oxygen vacancy, low-density amorphous InGaZnO4, 5.53 g/cc was studied in HSE06 (remark: a learned potential made the glass; not checked against measurements), where its standard deviation over samples of the long-range migration barrier from the deepest site (charge +2) equals 0.19 eV.